First-principles data

Cr2P2Sr in I4/mmm by r2SCAN meta-GGA (remark: metallic, and in good metals electrons carry most of the heat) -> B/G 1.68, P-wave velocity VP 5.10 km s⁻¹, transverse wave speed cT 2.94 km s⁻¹, average sound velocity 3.26 km s⁻¹, θD 365 K, minimal lattice thermal conductivity (k_min) 0.86 W m⁻¹ K⁻¹
In(NO3)3 in Cc by r2SCAN meta-GGA -> B/G 1.30, P-wave velocity VP 3.11 km s⁻¹, transverse wave speed cT 1.92 km s⁻¹, average sound velocity 2.12 km s⁻¹, θD 255 K, minimal lattice thermal conductivity (k_min) 0.63 W m⁻¹ K⁻¹
C12H12Cl4CuN2 in P-1 by r2SCAN+rVV10 -> B/G 3.11, P-wave velocity VP 3.99 km s⁻¹, transverse wave speed cT 1.90 km s⁻¹, average sound velocity 2.13 km s⁻¹, θD 284 K, minimal lattice thermal conductivity (k_min) 0.87 W m⁻¹ K⁻¹
ScMgHfAg in P4mm by r2SCAN meta-GGA (remark: metallic, and in good metals electrons carry most of the heat) -> B/G 1.95, P-wave velocity VP 4.19 km s⁻¹, transverse wave speed cT 2.31 km s⁻¹, average sound velocity 2.58 km s⁻¹, θD 279 K, minimal lattice thermal conductivity (k_min) 0.65 W m⁻¹ K⁻¹
CaMnNiAs2 in I-4m2 by r2SCAN meta-GGA (remark: metallic, and in good metals electrons carry most of the heat) -> B/G 2.48, P-wave velocity VP 4.01 km s⁻¹, transverse wave speed cT 2.05 km s⁻¹, average sound velocity 2.30 km s⁻¹, θD 261 K, minimal lattice thermal conductivity (k_min) 0.66 W m⁻¹ K⁻¹
C2CoTm in Amm2 by r2SCAN meta-GGA (remark: metallic, and in good metals electrons carry most of the heat) -> B/G 1.75, P-wave velocity VP 6.03 km s⁻¹, transverse wave speed cT 3.43 km s⁻¹, average sound velocity 3.82 km s⁻¹, θD 504 K, minimal lattice thermal conductivity (k_min) 1.4 W m⁻¹ K⁻¹
ThCr2Si2-type LaCo2P2 in I4/mmm by r2SCAN meta-GGA (remark: metallic, and in good metals electrons carry most of the heat) -> B/G 1.93, P-wave velocity VP 5.59 km s⁻¹, transverse wave speed cT 3.10 km s⁻¹, average sound velocity 3.45 km s⁻¹, θD 408 K, minimal lattice thermal conductivity (k_min) 1.0 W m⁻¹ K⁻¹
Ir2P2Sm in P4/nmm by r2SCAN meta-GGA (remark: metallic, and in good metals electrons carry most of the heat) -> B/G 2.33, P-wave velocity VP 5.08 km s⁻¹, transverse wave speed cT 2.65 km s⁻¹, average sound velocity 2.97 km s⁻¹, θD 348 K, minimal lattice thermal conductivity (k_min) 0.90 W m⁻¹ K⁻¹